Relaxed structures from a DFT study of Ta on Si's site at the 90° Shockley partial in Si (Fd-3m)

They can include metastable forms and reference structures, such as a clean host or a free molecule. Learned potentials proposed many of the starting structures, and made any amorphous part.

The defect in the dipole's cell (Si575Ta, net moment 1 μB), relaxed in r2SCAN:
576
Lattice="18.8602 -18.9094 0.0129 21.0645 18.9094 -0.0214 0 0 15.3992" pbc="T T T"
Si 19.644 -16.149 0.019
Si 21.831 -15.346 0.019
Si 15.066 -13.011 0.012
Si 21.739 -12.988 0.014
Si 17.287 -12.208 0.015
Si 23.923 -12.156 0.013
Si 10.544 -9.882 0.012
Si 17.26 -9.843 0.011
Si 23.9 -9.814 0.009
Si 19.486 -9.054 0.011
Si 19.519 -6.693 0.011
Si 26.132 -6.69 0.002
Si 8.26 -5.887 0.007
Si 15.067 -5.903 0.004
Si 21.748 -5.9 0.009
Si 28.344 -5.922 0.025
Si 34.853 -3.682 0.017
Si 28.394 -3.575 0.035
Si 15.166 -3.535 0.004
Si 21.852 -3.542 0.009
Si 3.686 -2.755 0.019
Si 17.44 -2.759 0.005
Si 24.086 -2.747 0.003
Si 17.733 -0.409 0.013
Si 1.09 0.397 0.032
Si 19.971 0.395 -0.006
Si 20.245 2.745 0.004
Si 34.044 2.68 0.011
Si 7.339 2.793 0.001
Si 13.738 2.895 0.017
Si 22.491 3.545 0.002
Si 36.243 3.534 0.016
Si 15.946 3.605 0.006
Si 29.339 5.847 0.021
Si 16.01 5.94 0.01
Si 22.607 5.903 0.001
Si 31.6 6.621 -0.009
Si 18.222 6.705 0.003
Si 24.85 6.683 0.002
Si 18.249 9.049 0.006
Si 24.888 9.049 0
Si 11.642 9.069 -0.009
Si 13.847 9.831 0.024
Si 20.456 9.846 -0.002
Si 27.124 9.83 0.009
Si 20.427 12.201 -0.002
Si 27.103 12.205 -0.002
Si 16.04 12.904 0.003
Si 22.635 12.995 -0.006
Si 22.544 15.353 -0.006
Si 18.132 16.122 -0.002
Si 3.354 -0.396 0.081
Si 7.632 0.43 0.071
Si 29.216 3.454 0.11
Si 13.831 12.165 0.058
Si 30.617 -2.875 0.178
Si 13.345 0.612 0.263
Si 31.199 -0.66 0.739
Si 11.132 0.617 1.255
Si 33.398 -0.642 1.699
Si 11.72 -3.428 1.805
Si 10.573 2.869 1.759
Si 18.537 -15.345 1.95
Si 18.423 -12.989 1.938
Si 25.023 -12.956 1.923
Si 13.894 -12.264 1.935
Si 20.63 -12.196 1.937
Si 13.891 -9.871 1.927
Si 20.598 -9.84 1.933
Si 27.186 -9.814 1.908
Si 16.13 -9.067 1.938
Si 29.404 -9.09 1.928
Si 9.429 -9.048 1.938
Si 22.806 -9.039 1.935
Si 29.403 -6.771 1.936
Si 16.166 -6.691 1.94
Si 22.837 -6.688 1.933
Si 9.436 -6.642 1.927
Si 18.413 -5.91 1.937
Si 25.052 -5.904 1.927
Si 11.687 -5.829 1.867
Si 25.144 -3.551 1.928
Si 4.838 -3.533 1.948
Si 18.517 -3.546 1.94
Si 33.776 -2.933 1.945
Si 20.768 -2.753 1.931
Si 14.057 -2.704 1.908
Si 21.036 -0.401 1.915
Si 27.616 -0.422 1.882
Si 23.303 0.394 1.869
Si 37.73 0.4 1.927
Si 23.58 2.745 1.928
Si 4.077 2.763 1.934
Si 16.956 2.755 1.937
Si 32.738 3.369 1.915
Si 19.181 3.543 1.932
Si 25.856 3.506 1.932
Si 6.227 3.611 1.905
Si 12.705 3.732 1.921
Si 32.718 5.787 1.913
Si 19.291 5.898 1.929
Si 25.971 5.879 1.92
Si 12.729 6.04 1.931
Si 14.944 6.741 1.934
Si 21.513 6.697 1.926
Si 8.34 6.772 1.863
Si 28.258 9.039 1.937
Si 14.951 9.069 1.946
Si 21.553 9.056 1.926
Si 17.157 9.832 1.935
Si 23.777 9.848 1.923
Si 17.131 12.169 1.942
Si 23.757 12.213 1.923
Si 19.317 12.982 1.926
Si 25.98 13.011 1.923
Si 19.229 15.331 1.925
Si 21.41 16.141 1.92
Si 21.097 18.5 1.932
Si 16.342 -16.15 1.95
Si 31.601 -6.022 2.029
Si 27.362 -2.779 1.96
Si 7.061 -2.706 1.956
Si 14.526 -0.375 2.009
Si 4.484 0.416 2.001
Si 16.743 0.4 1.961
Si 30.378 2.646 2.023
Si 28.234 6.645 1.958
Si 31.594 -3.701 2.112
Si 6.796 -0.338 2.107
Si 29.814 0.343 2.318
Si 11.232 -0.342 3.462
Si 34.28 0.333 3.699
Si 9.466 3.687 3.695
Si 26.09 -9.064 3.841
Si 12.775 -9.037 3.844
Si 12.792 -6.637 3.823
Si 24.078 -2.755 3.849
Si 10.661 -2.65 3.752
Si 24.294 -0.401 3.822
Si 36.586 -0.422 3.796
Si 26.514 0.375 3.774
Si 33.987 2.699 3.823
Si 13.675 2.784 3.827
Si 36.213 3.527 3.836
Si 22.617 5.907 3.847
Si 9.447 6.012 3.765
Si 31.607 6.627 3.847
Si 24.863 6.692 3.842
Si 24.905 9.066 3.844
Si 27.146 12.259 3.845
Si 22.624 12.986 3.846
Si 22.528 15.342 3.844
Si 18.121 16.14 3.845
Si 19.656 -16.145 3.874
Si 21.839 -15.339 3.873
Si 15.064 -13.016 3.857
Si 21.734 -12.989 3.863
Si 17.287 -12.216 3.861
Si 23.926 -12.19 3.858
Si 10.546 -9.877 3.858
Si 17.262 -9.851 3.858
Si 23.891 -9.847 3.856
Si 19.487 -9.061 3.858
Si 19.522 -6.701 3.857
Si 26.096 -6.736 3.852
Si 28.311 -6.034 3.857
Si 15.054 -5.874 3.863
Si 21.747 -5.904 3.856
Si 8.324 -5.806 3.861
Si 28.336 -3.726 3.867
Si 34.836 -3.63 3.898
Si 15.127 -3.496 3.869
Si 21.851 -3.549 3.852
Si 8.314 -3.39 3.853
Si 3.662 -2.763 3.865
Si 17.42 -2.745 3.867
Si 3.343 -0.403 3.872
Si 17.716 -0.396 3.923
Si 1.114 0.406 3.851
Si 13.427 0.425 3.901
Si 19.986 0.394 3.874
Si 20.251 2.745 3.857
Si 26.974 2.705 3.865
Si 7.294 2.895 3.857
Si 22.494 3.544 3.85
Si 15.889 3.555 3.855
Si 29.35 5.825 3.904
Si 15.984 5.908 3.86
Si 18.202 6.682 3.853
Si 11.639 6.777 3.853
Si 18.238 9.029 3.855
Si 11.637 9.097 3.861
Si 13.857 9.813 3.883
Si 20.443 9.836 3.851
Si 27.144 9.87 3.852
Si 13.847 12.133 3.92
Si 20.418 12.191 3.851
Si 16.029 12.94 3.871
Si 30.472 -2.867 4.035
Si 29.32 3.426 3.967
Si 7.706 0.605 4.123
Si 29.912 -0.614 4.53
Si 9.908 0.609 5.124
Si 27.695 -0.606 5.523
Si 10.441 2.855 5.628
Si 11.71 -3.438 5.738
Si 33.424 -0.435 5.722
Si 37.711 0.394 5.712
Si 8.355 6.754 5.716
Si 21.114 18.51 5.747
Si 16.302 -16.157 5.788
Si 18.51 -15.357 5.794
Si 18.413 -12.998 5.79
Si 25.022 -12.94 5.797
Si 13.939 -12.211 5.782
Si 20.622 -12.206 5.789
Si 20.588 -9.851 5.787
Si 13.914 -9.835 5.769
Si 27.194 -9.823 5.762
Si 9.429 -9.052 5.785
Si 16.15 -9.051 5.781
Si 22.796 -9.057 5.781
Si 29.399 -9.059 5.797
Si 16.181 -6.683 5.778
Si 22.819 -6.71 5.783
Si 29.399 -6.736 5.807
Si 9.435 -6.65 5.783
Si 31.605 -5.999 5.849
Si 18.426 -5.907 5.781
Si 25.03 -5.938 5.777
Si 11.682 -5.836 5.762
Si 25.093 -3.602 5.779
Si 4.824 -3.546 5.78
Si 18.533 -3.548 5.779
Si 27.303 -2.889 5.771
Si 20.784 -2.752 5.78
Si 33.712 -2.799 5.79
Si 7.033 -2.708 5.771
Si 14.017 -2.698 5.818
Si 21.062 -0.403 5.789
Si 4.326 0.41 5.823
Si 16.581 0.405 5.845
Si 23.3 0.405 5.77
Si 16.936 2.748 5.783
Si 4.084 2.775 5.785
Si 23.586 2.755 5.774
Si 19.166 3.535 5.773
Si 25.86 3.532 5.767
Si 32.86 3.504 5.781
Si 6.238 3.634 5.802
Si 12.653 3.587 5.755
Si 12.698 5.934 5.765
Si 19.287 5.892 5.775
Si 25.964 5.898 5.771
Si 32.782 5.878 5.77
Si 14.91 6.698 5.788
Si 21.511 6.691 5.77
Si 28.22 6.671 5.795
Si 14.934 9.038 5.807
Si 21.552 9.05 5.772
Si 28.254 9.056 5.778
Si 17.145 9.808 5.78
Si 23.775 9.84 5.768
Si 17.128 12.147 5.78
Si 23.753 12.204 5.767
Si 19.31 12.984 5.774
Si 25.972 13.002 5.767
Si 19.225 15.341 5.772
Si 21.412 16.147 5.77
Si 31.585 -3.677 5.908
Si 6.532 -0.373 5.883
Si 14.26 -0.336 5.947
Si 30.633 2.683 5.864
Si 31.237 0.377 6.171
Si 9.816 -0.373 7.309
Si 26.774 0.343 7.537
Si 10.411 -2.682 7.596
Si 24.451 -0.406 7.639
Si 34.525 0.371 7.607
Si 9.463 3.681 7.588
Si 9.439 6.005 7.643
Si 19.645 -16.148 7.719
Si 21.832 -15.345 7.72
Si 15.07 -13 7.715
Si 21.738 -12.987 7.715
Si 17.291 -12.204 7.717
Si 23.923 -12.156 7.713
Si 10.548 -9.869 7.713
Si 17.262 -9.839 7.713
Si 23.9 -9.814 7.71
Si 12.784 -9.058 7.697
Si 19.488 -9.052 7.712
Si 26.107 -9.03 7.687
Si 12.814 -6.671 7.674
Si 19.521 -6.691 7.712
Si 26.131 -6.69 7.703
Si 8.262 -5.886 7.708
Si 15.07 -5.9 7.705
Si 21.75 -5.9 7.71
Si 28.343 -5.921 7.727
Si 28.391 -3.575 7.735
Si 34.817 -3.64 7.687
Si 8.189 -3.511 7.698
Si 15.168 -3.533 7.704
Si 21.856 -3.541 7.71
Si 3.687 -2.754 7.719
Si 17.441 -2.759 7.704
Si 24.092 -2.748 7.702
Si 17.734 -0.409 7.712
Si 36.734 -0.414 7.666
Si 1.094 0.399 7.731
Si 19.972 0.394 7.692
Si 20.237 2.744 7.697
Si 27.009 2.704 7.652
Si 34.013 2.705 7.716
Si 7.341 2.794 7.703
Si 13.735 2.895 7.717
Si 29.321 3.446 7.697
Si 22.478 3.547 7.687
Si 36.225 3.545 7.706
Si 15.943 3.604 7.708
Si 29.353 5.841 7.705
Si 16.009 5.939 7.711
Si 22.605 5.905 7.696
Si 31.606 6.638 7.695
Si 11.643 6.748 7.686
Si 18.221 6.702 7.701
Si 24.847 6.687 7.693
Si 18.25 9.046 7.703
Si 11.641 9.073 7.696
Si 24.887 9.053 7.695
Si 13.846 9.836 7.732
Si 20.455 9.847 7.697
Si 27.121 9.841 7.7
Si 20.428 12.202 7.696
Si 27.102 12.213 7.694
Si 16.026 12.935 7.691
Si 22.635 12.996 7.694
Si 22.546 15.355 7.693
Si 18.112 16.132 7.692
Si 3.357 -0.395 7.782
Si 7.633 0.43 7.771
Si 13.826 12.172 7.769
Si 30.605 -2.846 7.867
Si 13.345 0.612 7.963
Si 31.144 -0.603 8.362
Si 11.132 0.617 8.956
Si 33.353 -0.617 9.362
Si 11.721 -3.428 9.505
Si 10.574 2.869 9.46
Si 16.329 -16.15 9.642
Si 18.529 -15.345 9.644
Si 18.421 -12.989 9.64
Si 25.025 -12.952 9.624
Si 13.892 -12.264 9.639
Si 20.629 -12.195 9.638
Si 13.89 -9.87 9.63
Si 20.599 -9.839 9.634
Si 27.189 -9.808 9.61
Si 16.13 -9.067 9.64
Si 29.405 -9.079 9.632
Si 9.429 -9.049 9.641
Si 22.808 -9.037 9.636
Si 29.404 -6.755 9.642
Si 16.166 -6.69 9.641
Si 22.839 -6.686 9.634
Si 9.436 -6.643 9.629
Si 18.413 -5.91 9.638
Si 25.055 -5.899 9.628
Si 11.687 -5.829 9.569
Si 4.838 -3.533 9.648
Si 18.518 -3.546 9.64
Si 25.147 -3.548 9.631
Si 33.76 -2.906 9.631
Si 20.769 -2.753 9.631
Si 14.057 -2.704 9.608
Si 21.041 -0.402 9.612
Si 27.611 -0.414 9.586
Si 23.311 0.392 9.56
Si 37.726 0.401 9.611
Si 23.576 2.745 9.596
Si 4.079 2.764 9.634
Si 16.957 2.753 9.636
Si 32.724 3.377 9.633
Si 19.182 3.543 9.629
Si 25.848 3.507 9.571
Si 6.228 3.614 9.606
Si 12.706 3.732 9.623
Si 32.715 5.792 9.62
Si 19.291 5.896 9.627
Si 25.969 5.881 9.604
Si 12.73 6.039 9.632
Si 14.945 6.74 9.635
Si 21.514 6.697 9.623
Si 28.228 6.657 9.632
Si 8.342 6.777 9.564
Si 28.256 9.046 9.62
Si 14.952 9.067 9.647
Si 21.554 9.056 9.624
Si 17.157 9.833 9.625
Si 23.778 9.848 9.621
Si 17.13 12.171 9.619
Si 23.758 12.212 9.621
Si 19.317 12.984 9.621
Si 25.981 13.011 9.623
Si 19.225 15.334 9.612
Si 21.407 16.143 9.615
Si 21.095 18.501 9.625
Si 31.593 -5.985 9.736
Si 27.365 -2.768 9.66
Si 7.062 -2.706 9.656
Si 14.526 -0.375 9.709
Si 4.486 0.417 9.701
Si 16.743 0.399 9.66
Si 30.361 2.67 9.672
Si 31.574 -3.651 9.819
Si 6.797 -0.338 9.807
Si 29.806 0.373 10.002
Si 11.232 -0.343 11.162
Si 34.281 0.319 11.369
Si 9.466 3.687 11.395
Si 12.769 -9.045 11.547
Si 26.1 -9.044 11.542
Si 12.79 -6.642 11.524
Si 24.076 -2.754 11.549
Si 10.66 -2.651 11.453
Si 24.291 -0.402 11.522
Si 36.59 -0.426 11.48
Si 1.111 0.406 11.546
Si 26.504 0.388 11.471
Si 26.899 2.726 11.518
Si 33.983 2.679 11.534
Si 13.679 2.782 11.527
Si 22.503 3.542 11.536
Si 29.201 3.459 11.541
Si 36.208 3.515 11.535
Si 22.619 5.905 11.542
Si 9.448 6.012 11.465
Si 24.863 6.689 11.534
Si 18.239 9.031 11.549
Si 24.905 9.063 11.54
Si 20.446 9.835 11.549
Si 27.146 9.862 11.547
Si 20.419 12.19 11.546
Si 27.146 12.253 11.544
Si 22.624 12.985 11.544
Si 22.527 15.341 11.54
Si 18.128 16.136 11.537
Si 19.653 -16.144 11.569
Si 21.837 -15.337 11.57
Si 15.055 -13.027 11.56
Si 21.738 -12.985 11.562
Si 17.28 -12.222 11.563
Si 23.93 -12.182 11.558
Si 10.542 -9.891 11.562
Si 17.259 -9.856 11.559
Si 23.9 -9.835 11.557
Si 19.485 -9.063 11.559
Si 19.521 -6.703 11.557
Si 26.114 -6.71 11.554
Si 28.331 -5.986 11.564
Si 15.051 -5.877 11.564
Si 21.746 -5.904 11.557
Si 8.323 -5.807 11.562
Si 28.365 -3.662 11.579
Si 34.852 -3.657 11.558
Si 15.126 -3.498 11.57
Si 21.85 -3.549 11.553
Si 8.313 -3.391 11.553
Si 3.661 -2.765 11.563
Si 17.419 -2.746 11.566
Si 3.341 -0.404 11.57
Si 17.718 -0.396 11.621
Si 13.428 0.424 11.601
Si 19.989 0.394 11.57
Si 20.258 2.745 11.551
Si 7.294 2.895 11.557
Si 15.894 3.553 11.556
Si 29.322 5.843 11.574
Si 15.987 5.905 11.559
Si 31.591 6.608 11.554
Si 18.204 6.682 11.55
Si 11.639 6.778 11.553
Si 11.637 9.098 11.56
Si 13.855 9.819 11.579
Si 13.845 12.142 11.612
Si 16.037 12.922 11.552
Si 30.494 -2.754 11.761
Si 7.705 0.605 11.823
Si 29.923 -0.426 12.287
Si 9.908 0.609 12.824
Si 27.697 -0.549 13.245
Si 10.442 2.854 13.327
Si 11.71 -3.44 13.438
Si 33.584 -0.58 13.403
Si 37.709 0.389 13.408
Si 8.356 6.756 13.414
Si 21.113 18.508 13.443
Si 16.304 -16.162 13.488
Si 18.511 -15.359 13.491
Si 18.413 -12.999 13.489
Si 25.023 -12.938 13.496
Si 13.909 -12.244 13.483
Si 20.622 -12.205 13.488
Si 13.901 -9.859 13.469
Si 20.59 -9.849 13.486
Si 27.196 -9.819 13.46
Si 9.425 -9.058 13.485
Si 16.139 -9.064 13.481
Si 22.799 -9.051 13.48
Si 29.401 -9.054 13.494
Si 9.433 -6.654 13.483
Si 16.175 -6.693 13.477
Si 22.825 -6.703 13.482
Si 29.404 -6.73 13.504
Si 31.607 -5.984 13.54
Si 18.421 -5.912 13.481
Si 25.037 -5.923 13.478
Si 11.68 -5.838 13.462
Si 4.822 -3.55 13.479
Si 18.529 -3.552 13.479
Si 25.104 -3.585 13.481
Si 33.781 -2.905 13.493
Si 20.78 -2.753 13.479
Si 27.314 -2.849 13.481
Si 7.031 -2.709 13.47
Si 14.016 -2.699 13.517
Si 21.058 -0.403 13.488
Si 4.323 0.41 13.522
Si 16.584 0.405 13.544
Si 23.295 0.406 13.469
Ta 30.436 2.443 13.536
Si 16.945 2.748 13.483
Si 4.082 2.775 13.483
Si 23.576 2.757 13.473
Si 32.813 3.391 13.504
Si 19.178 3.536 13.474
Si 25.84 3.539 13.462
Si 6.237 3.635 13.5
Si 12.654 3.586 13.454
Si 32.749 5.806 13.472
Si 12.699 5.932 13.462
Si 19.289 5.894 13.475
Si 25.956 5.901 13.471
Si 14.912 6.696 13.484
Si 21.516 6.688 13.47
Si 28.214 6.663 13.493
Si 14.936 9.036 13.5
Si 21.554 9.047 13.471
Si 28.251 9.047 13.48
Si 17.148 9.805 13.476
Si 23.778 9.835 13.468
Si 17.133 12.143 13.473
Si 23.752 12.2 13.466
Si 19.314 12.98 13.471
Si 25.973 12.995 13.467
Si 19.23 15.336 13.467
Si 21.414 16.145 13.467
Si 31.601 -3.655 13.602
Si 6.53 -0.374 13.582
Si 14.261 -0.336 13.646
Si 31.513 0.248 13.969
Si 9.815 -0.374 15.008
Si 10.41 -2.683 15.295
Si 24.435 -0.404 15.345
Si 34.553 0.342 15.324
Si 26.747 0.355 15.256
Si 9.462 3.68 15.286
Si 9.439 6.003 15.341
Si 12.779 -9.065 15.394
Si 26.108 -9.031 15.386
Si 12.812 -6.677 15.372
Si 8.187 -3.512 15.397
Si 36.76 -0.424 15.375
Si 26.933 2.715 15.385
Si 11.643 6.745 15.382
